DFT results

NNb2 in P-31m, rhodium incorporated on the niobium sublattice (RhNb) by r2SCAN meta-GGA => Rh Bader charge -0.46 e, magnetic moment on the Rh atom 0 μ_B, relaxation volume -1.7 Å^3, minimum Rh-N distance 2.08 angstrom
a-InGaZnO4 model prepared by cooling at 3 K/ps, O atom (bonded to 2 Ga and 2 Zn; 2.75 Å from the defect) at an O vacancy (charge +2; the missing O was bonded to 1 Ga and 2 Zn; nearest metals Zn at 2.1 Å, Ga at 2.1 Å, Zn at 2.9 Å, In at 2.9 Å and Ga at 3.1 Å) by HSE06 on r2SCAN geometries (remark: such values missed their lab check; a learned potential made the glass; includes a lasting rearrangement of the glass) => electric quadrupole coupling constant C_Q of the O-17 nucleus -2.71 MHz
c-Si, substitutional strontium impurity (SrSi), charge +1, 1 unpaired electron, Sr relaxed off the site, no free-carrier scattering, 1e20 defects/cm³ by HSE06 (partly with r2SCAN force constants) + T-matrix and Boltzmann transport (remark: the same calculation in r2SCAN missed its lab check on dopants that give free carriers; leaves out scattering by the defect's spin or reorientation; rough, as its spin state depends on the k-points; rough, as an atom is too loosely held to be harmonic) => avg. phonon-defect scattering rate (ΔM only, f = 1 THz) 0.13 ns⁻¹, avg. phonon-defect scattering rate (ΔM only, f = 1.5 THz) 0.82 ns⁻¹, avg. phonon-defect scattering rate (ΔM only, f = 2 THz) 3.7 ns⁻¹, avg. phonon-defect scattering rate (ΔM only, f = 3 THz) 100 ns⁻¹, avg. phonon-defect scattering rate (ΔM only, f = 4 THz) 92 ns⁻¹, avg. phonon-defect scattering rate (ΔM only, f = 6 THz) 48 ns⁻¹
wurtzite AlN in P63mc, interstitial Al, net spin 0 μB at charge +3 and 1 μB at charge +2, in a metastable form at charge +2 by HSE06 hybrid DFT (remark: one charge is never the lowest (negative U); such energies were too low in their lab check) => E_abs for electron photoemission to the conduction band from q = +2 (vertical) 3.50 eV, vertical emission energy for radiative hole capture at charge state +2 2.09 eV
P-3m1 hexagonal La2O3 (10-10) film, free-standing, 4 cation layers, indexed on a 3.9 × 3.9 × 6.1 Å cell, 2×1 cell, with 2 HF taken up on each face per 48 Å² cell by LDA on r2SCAN+rVV10 geometries (remark: not checked against measurements) => specific surface energy (mean of both faces, relative to the crystal and free HF at 0 K) -0.5 J m⁻², energy referenced to the bulk hexagonal (P-3m1) phase and gaseous HF at 0 K -172.5 meV per cation
fluorinated m-HfO2(-111) at a coverage of 18.3 F atoms nm⁻², C atom (bonded to 2 H and C, and to Hf of the surface) of intact adsorbed AlEt3, coverage 0.76 per nm² by r2SCAN on r2SCAN+rVV10 geometries (remark: the surface is metastable, as it has a lower form; partly dissociated, with a bond stretched by over 18%; a bond of the surface opens) => net Bader charge of the carbon atom in the ground state -0.50 e, QTAIM charge of C in the presence of the core hole, including the hole's charge -1.31 e, Bader electrons gained by the adsorbate upon core-hole creation (overestimates the charge transfer) 0.27
interstitial O near the interface of amorphous HfO2 on amorphous In3GaZn2O8, 5.1 Å into the amorphous HfO2 from interface 1, bonded to 2 Hf + 1 O at charge 0, bonded to 3 Hf at charge -2, Fermi level at the VBM of amorphous In3GaZn2O8, against O2 molecules by HSE06 hybrid DFT (remark: one site in one model; not checked against measurements) => formation energy, charge state 0 0.75 eV, formation energy, charge state -2 3.04 eV
outward diffusion of O at the Al/Ru-terminated RuAl(110) surface, the most weakly bound atom of an adsorbed layer of 5.3 O atoms/nm² (4 per cell), with the others left on the surface, from its most stable site up to 2.15 Å deep to that on the surface by rev-vdW-DF2 (remark: not checked against measurements) => overall energy barrier without zero-point correction 0.04 eV, zero-point energy correction to the barrier -0.01 eV, frequency factor at 300 °C 4.9e+12 s⁻¹
a-InGaZnO (In:Ga:Zn = 2:3:1), O atom (bonded to 2 Ga and 1 Zn; 3.91 Å from the defect) at an O vacancy (charge 0; the missing O was bonded to 2 In, 1 Ga and 1 Zn; nearest metals Zn at 1.6 Å, Ga at 1.7 Å, In at 2.4 Å, In at 2.6 Å and In at 3.5 Å) by r2SCAN meta-GGA (remark: not checked against measurements; a learned potential made the glass; with the core hole its sign may differ) => initial-state ΔBE(O 1s) vs. the O mean in the defect-free film -0.13 eV, change in the atom's initial-state O 1s binding energy on introducing the defect 0.08 eV
SiO2-covered Si3N4, N atom (bonded to 3 Si at 1.71 to 2.06 Å; 3.2 Å from the defect's centre; 3.2 Å into the amorphous Si3N4 from the interface) at an O vacancy (charge -1; spin moment 1 μB; 0.3 Å into the amorphous Si3N4 from the interface) in a stack by PBEsol ΔSCF on HSE06 geometries (remark: atoms' shifts narrowly missed their lab check; one small model of the interface; the mean of any spin-split line; the carrier is trapped on other atoms nearby) => N 1s binding energy shift with respect to the same atom without the defect -1.40 eV
AlN2Ti in I41/amd, Vac_N-mediated Sb_N diffusion, an ordered alloy by PBEsol on r2SCAN geometries (remark: not checked against measurements) => vacancy–solute binding energy, positive for attraction 0.88 eV
amorphous Mo2C with one Mo atom replaced by Zn, mean over sites by r2SCAN meta-GGA (remark: not checked against measurements; a learned potential made the glass; sites were chosen for an easy hop of the host's atom) => defect-pair binding energy with a neighbouring V_Mo (positive: attractive, negative: repulsive) 0.24 eV
*MoCl5 → *MoCl4 + *Cl on Mo(321) predosed with boron to 16.2 atoms nm⁻², 1.11 nm² cell by optB88-vdW//rev-vdW-DF2 (remark: the same calculation in rev-vdW-DF2 missed its lab check on clean surfaces' barriers; the search may have missed a lower arrangement of the layer) => transition-state energy referenced to the vapour-phase reactant -3.96 eV
conversion of surface-bound CH3CH(CH3)OH to surface-bound CH3C(CH3)OH and one H adatom on Ir(111) with acac preadsorbed at an areal density of 3.1 nm⁻², 1.61 nm² cell, acac: acetylacetonate by harmonic transition-state theory on rev-vdW-DF2 (remark: this method missed its lab check on clean surfaces' barriers; the layer has a lower arrangement that the search missed; the layer rearranges into a higher form than its reference, and a lower one may exist; the search may have missed a lower arrangement of the layer; a lower path, on which other bonds change too, may exist; the barrier may be too low, as DFT didn't follow the whole path; may be too fast, as any rise to the separated fragments isn't counted) => decadic logarithm of the forward rate coefficient in s⁻¹ at 200 °C -5.5, decadic logarithm of the forward rate coefficient in s⁻¹ at 300 °C -2.3, decadic logarithm of the forward rate coefficient in s⁻¹ at 400 °C 0.0, log₁₀ of the reaction probability per gas-surface collision at 300 °C, without blocking by the layer -16.2
adsorbed indium cluster of 3 atoms on clean InP(110), lowest form found, unreacted with the surface by r2SCAN+rVV10 (remark: this method missed its lab check; the flat form isn't level) => cluster binding energy per atom vs. separated adatoms on the surface (positive = bound) 0.25 eV, energy to remove one atom from the cluster as an isolated adatom 0.53 eV, cluster binding energy per atom with respect to atoms in vacuum (> 0 if bound) 2.37 eV
O vacancy with extra H and F, near the a-SiO2/a-InGaZnO4 interface, 1.2 Å into the amorphous InGaZnO4 from interface 2 by r2SCAN meta-GGA (remark: one site in one model; shallow levels aren't counted) => stable defect charge from VBM to CBM of amorphous InGaZnO4 2 e
polar orthorhombic (Pca21) ZrO2 with S on 6.25% of the anion sites, stress-free, Zr32O60S4 cell, uniform polarization reversal through the tetragonal structure by r2SCAN meta-GGA (remark: not checked against measurements; the tetragonal structure is distorted) => polarization switching barrier 95.4 meV per formula unit, relative energy of the reversed state (initial state = 0, dopants not redistributed) 0.0 meV per formula unit, spontaneous polarisation along c, taken as half the switched charge 63.2 μC/cm²
a-In-Zn-O (cation ratio In:Zn = 2:1), O atom (bonded to 2 In and 2 Zn at 1.94 to 2.40 Å), defect-free, quenched sample 5 by LAK on r2SCAN geometries (remark: such values missed their lab check; a learned potential made the glass) => electric quadrupole coupling constant C_Q of the O-17 nucleus -2.46 MHz
hydroxylated α-cristobalite SiO2(101) with 4.9 single silanols per nm², reaction O-GeH3* + O3 → O-GeH2(OOOH)* (oxidant's insertion; following O-H* + Ge2H6 → O-GeH3* + GeH4; the grafted Ge is bonded to one O of the surface; GeH3 = germyl), 1.63 nm² cell by r2SCAN+rVV10 (remark: not checked against measurements) => reactant adsorption energy (negative if bound) -0.36 eV, energy change on going from the separated reactants to the product -3.10 eV, reaction energy at the most stable site found, from separated reactants to product -3.35 eV
NNb in P-6m2, rhodium impurity atoms dissolved, rich limits set by the pure elements or spontaneous vacancies, ignoring other compounds by optB86b-vdW on r2SCAN geometries (remark: the same calculation in r2SCAN missed its lab check) => equilibrium activation energy for diffusion by the Nb vacancy mechanism, relative to its most stable site (Nb-rich limit) 5.83 eV, Q (V_Nb mechanism, equilibrium, N-rich, from the most stable site) 3.16 eV
LiF (100) surface, reaction Li* + F* + 2 N2H4(g) → Li vacancy + LiF(N2H4)2(g) at a top Li atom (originally bonded to 5 F), 1.18 nm² cell by r2SCAN+rVV10 (remark: not checked against measurements) => energy of the overall reaction per atom removed 2.18 eV
near-interface C interstitial in the nitrided SiO2/4H-SiC(11-20) stack, 0.9 Å into the 4H-SiC from interface 2, bonded to 1 O at charge +2, bonded to 1 N + 3 Si at charge -2 by HISS (remark: one site in one model; the same calculation in HSE06 missed its lab check) => E(+1/0) − EV in terms of the 4H-SiC valence band edge 1.26 eV, E(0/-1) − EV in terms of the 4H-SiC valence band edge 3.18 eV
α-Al2O3 in R-3c, lanthanum–silicon complex (LaAl–SiAl), charge 0, spin 1/2, about C1 symmetry, nucleus: O with 3 Al at 1.81 to 2.01 Å, 2.35 Å from the atom with the most spin by r2SCAN on HSE06 geometries (remark: this charge is never the stable one; in a test radical the isotropic part was over 25% off the all-electron value) => ¹⁷O hyperfine coupling (Axx + Ayy + Azz)/3 -108 MHz, ¹⁷O anisotropic hfi parameter (A∥ − a)/2 -12.5 MHz
glassy ZrSiO4, one N2 molecule, at one cell's bottleneck, in a ring of 3 Zr, 4 Si and 7 O atoms, centred 1.59 Å from the nearest atom of the undisturbed glass, closest contact N to O 2.41 Å by rev-vdW-DF2 on r2SCAN+rVV10 geometries (remark: not checked against measurements; a learned potential made the glass) => activation energy for permeation, from the gas phase to the top of the easiest path through the glass 2.72 eV, diffusion barrier (highest point on the lowest-barrier path through the glass, relative to the lowest-energy site) 2.81 eV
cubic O3Y2, germanium incorporated on the yttrium sublattice (GeY), charge 0, spin 1/2, on the Y site with 6 O at a mean 2.28 Å, about C3 symmetry, nucleus: Y with 6 O at 2.26 to 2.31 Å, 5.17 Å from the atom with the most spin, mean of 3 alike by DD-PBE0 on HSE06 geometries (remark: this charge is never the stable one) => integrated spin magnetization in the atom's Voronoi volume 0.000 electrons
isolated slab with 8 metal-atom layers built from bulk P42/nmc ZrO2 in the (112) orientation, indexed on a 3.6 × 3.6 × 5.2 Å cell, with 1 × (O replaced by NH) on each face per 37 Å² cell by one-shot HSE06 on r2SCAN+rVV10 orbitals and geometries (remark: not checked against measurements; the bare film is only metastable; sensitive to the arrangement of H) => ionisation energy minus that of the adsorbate-free film (taken from the bulk valence band edge, mean of both sides) -0.56 eV
amorphous Ga-Zn oxide (Ga:Zn = 5:1), Ga atom (bonded to 4 O; 3.94 Å from the defect) (the higher in coupling of 2 such) at an O vacancy (charge +2; the missing O was bonded to 3 Ga; nearest metals Ga at 2.1 Å, Ga at 2.6 Å, Ga at 2.7 Å, Ga at 2.9 Å and Ga at 3.8 Å) by LAK on r2SCAN geometries (remark: such values missed their lab check; a learned potential made the glass; includes a lasting rearrangement of the glass) => C_Q(⁷¹Ga) 23.9 MHz
AlIr in Pm-3m, vacancy-mediated migration of sodium, on Ir's site, paired with a vacancy of Ir by optB86b-vdW on r2SCAN geometries (remark: not checked against measurements) => vacancy–solute binding energy, positive for attraction 0.01 eV
decomposition of MoF6* to MoF5* + F* over silicon-terminated Mo3Si(110) with preadsorbed molybdenum (17.7 atoms/nm²), 1.35 nm² cell by RPBE//rev-vdW-DF2 (remark: it may split as it lands; no saddle, as the path falls straight to the products) => maximum energy along the proposed reaction path, relative to the adsorbed reactant 0.02 eV
4H-CSi, fluorine–germanium complex (FC–GeSi), 4H polytype, charge 0, spin 1/2, on the hexagonal site of Si and the quasi-cubic site of C, about C1 symmetry, nucleus: Si with 4 C at 1.89 to 1.90 Å, 2.66 Å from the atom with the most spin by r2SCAN on HSE06 geometries (remark: the isotropic part lacks core polarization) => isotropic hyperfine interaction with the ²⁹Si nucleus -15.1 MHz, A_dip(²⁹Si) (A∥ = A_iso + 2A_dip) -1.92 MHz
bare wurtzite ZnO(10-10), C atom (in C2H6N; bonded to 3 H and N; one of 2 alike) of the adsorbed product of the step SiH(NMe2)3 → SiH(NMe2)2* + NMe2*, coverage 0.75 per nm² by PBEsol ΔSCF on r2SCAN+rVV10 geometries (remark: its lab check passed, but had no case like this; the product may have lower forms) => binding energy Eb of the carbon 1s level with respect to the vacuum level of the surface without adsorbates (calibrated to one measured line) 290.13 eV
AlAs in F-43m, in tension along [221], other stresses relaxed by DFT (PBEsol) (remark: not checked against measurements) => ε_eng at peak tensile stress 20 %